Calculated properties

tetragonal CoPd<sub>2</sub>Al<sub>3</sub> [P4/mmm], Ru<sub>Co</sub> defect, 1 in 4 by r²SCAN+rVV10 → energy of substitution -0.62 eV
Ra2ScPtO6 [Fm-3m], Ni substituting for Pt, 1 in 4 by DFT (LDA) (remark: doubtful: it includes the strain energy of another functional's geometry) → energy of substitution 1.24 eV
Ca3SiO [Imma], As substituting for O, 1 in 6 by DFT (LDA) (remark: doubtful: it includes the strain energy of another functional's geometry) → energy of substitution 7.59 eV
zinc blende InSb [F-43m], Na<sub>In</sub> defect, 1 in 16 by DFT (r2SCAN) (remark: doubtful) → energy of substitution 1.13 eV
monoclinic Ba<sub>2</sub>YB<sub>2</sub>O<sub>6</sub>Cl [P2<sub>1</sub>/m], Sr<sub>Y</sub> defect, 1 in 4 by PET-OMat-S (machine-learned potential) → energy of substitution 2.95 eV
Mo12PtGe3 [Pmmm], Ga substituting for Ge (site 2 of 2), 1 in 6 by PET-MAD-S 1.6 (machine-learned potential) → energy of substitution -0.10 eV
zinc blende HgS, Ga<sub>Hg</sub> defect, 1 in 27 by hybrid DFT (HSE06) (remark: doubtful: it includes the strain energy of another functional's geometry) → energy of substitution -1.01 eV
triclinic Sn<sub>3</sub>Ge<sub>4</sub> [P-1], Tl<sub>Sn</sub> defect (site 3 of 3), 1 in 12 by PET-MAD-S 1.6 (machine-learned potential) → energy of substitution 0.67 eV
trigonal ZrNb<sub>3</sub>V<sub>8</sub> [P3m1], Fe<sub>V</sub> defect (site 2 of 4), 1 in 24 by hybrid DFT (HSE06) → energy of substitution 0.17 eV
trigonal In<sub>2</sub>NP [P3m1], S<sub>P</sub> defect (site 1 of 2), 1 in 8 by hybrid DFT (HSE06) (remark: doubtful: it includes the strain energy of another functional's geometry) → energy of substitution -0.95 eV
δ′-Ti<sub>2</sub>N, Au<sub>Ti</sub> defect, 1 in 20 by PET-OMat-S (machine-learned potential) → energy of substitution 3.39 eV
AuAl [Cmcm], Ga substituting for Al, 1 in 12 by TM (remark: doubtful: it includes the strain energy of another functional's geometry) → energy of substitution 0.28 eV
triclinic Sn<sub>2</sub>Ge<sub>2</sub>SSe<sub>7</sub> [P1], Al<sub>Ge</sub> defect (next to 6 Se), 1 in 4 by HSE06+D3(BJ) → energy of substitution -1.20 eV
trigonal Ti<sub>2</sub>TaAlC<sub>2</sub> [P-3m1], P<sub>C</sub> defect (next to 3 Ta and 3 Ti), 1 in 16 by DFT (PBEsol) (remark: doubtful) → energy of substitution 1.75 eV
tetragonal LaVO<sub>4</sub> [I4<sub>1</sub>/amd], Pd<sub>V</sub> defect, 1 in 6 by hybrid DFT (HSE06) → energy of substitution 11.83 eV
hexagonal HfTa<sub>2</sub>AlC<sub>2</sub> [P6<sub>3</sub>/mmc], N<sub>C</sub> defect, 1 in 16 by DFT (r2SCAN) (remark: doubtful: two programs disagree under PBEsol) → energy of substitution -1.19 eV
Mg3Zn8Al [R3m], Sn substituting for Al, 1 in 4 by DFT (r2SCAN) → energy of substitution 0.32 eV
Ti2VMo5 [I4/mmm], Ta substituting for V, 1 in 4 by hybrid DFT (HSE06) → energy of substitution -0.23 eV
HfAg3S4 [P-43m], Zr substituting for Hf, 1 in 4 by OFR2 (remark: doubtful: it includes the strain energy of another functional's geometry) → energy of substitution 0.05 eV
Mg5Sc6Al [Cmmm], Zn substituting for Mg (next to 6 Mg and 8 Sc), 1 in 15 by DFT (r2SCAN) → energy of substitution -0.52 eV
monoclinic Y<sub>3</sub>Zn<sub>2</sub>Ga<sub>4</sub> [C2/m], Hf<sub>Y</sub> defect (site 2 of 2), 1 in 9 by r²SCAN+SOC → energy of substitution 0.96 eV
tetragonal Ag<sub>6</sub>SnSb [P4/mmm], Ga<sub>Sn</sub> defect, 1 in 4 by PET-OMat-S (machine-learned potential) → energy of substitution 0.06 eV
trigonal Sb<sub>4</sub>AsTe<sub>7</sub> [P-3m1], P<sub>As</sub> defect, 1 in 4 by DFT (LDA) (remark: doubtful: it includes the strain energy of another functional's geometry) → energy of substitution 0.47 eV
Hf3Zr4TiN8 [R-3m], C substituting for N (next to 3 Hf and 3 Zr), 1 in 16 by DFT (PBEsol) → energy of substitution 1.71 eV
orthorhombic SrCuO<sub>2</sub>, Pd<sub>Cu</sub> defect, 1 in 8 by AM05 (remark: doubtful: it includes the strain energy of another functional's geometry) → energy of substitution 0.38 eV
L21 Co<sub>2</sub>FeAl, Zn<sub>Co</sub> defect, 1 in 16 by DFT (PBEsol) → energy of substitution 0.96 eV
tetragonal Co<sub>2</sub>AgCu [I4/mmm], Au<sub>Cu</sub> defect, 1 in 9 by SevenNet-l3i5 (machine-learned potential) → energy of substitution -0.12 eV
A15 V<sub>3</sub>Ni, Al<sub>Ni</sub> defect, 1 in 8 by SevenNet-0 (machine-learned potential) → energy of substitution 0.20 eV
tetragonal Cu<sub>3</sub>Zn [I4/mmm], Ni<sub>Cu</sub> defect (site 2 of 2), 1 in 24 by r²SCAN+rVV10 → energy of substitution -0.08 eV
HfTi5N6 [P4/mmm], S substituting for N (site 3 of 4), 1 in 24 by hybrid DFT (HSE06) (remark: doubtful: it includes the strain energy of another functional's geometry) → energy of substitution 2.50 eV
orthorhombic AgAlO<sub>2</sub> [Pna2<sub>1</sub>], Br<sub>O</sub> defect (2-fold site), 1 in 16 by hybrid DFT (HSE06) → energy of substitution 3.61 eV
rhombohedral GaAl<sub>4</sub>AsSb<sub>4</sub> [R3m], Te<sub>Sb</sub> defect (site 3 of 4), 1 in 28 by DFT (PBEsol) (remark: doubtful) → energy of substitution -0.20 eV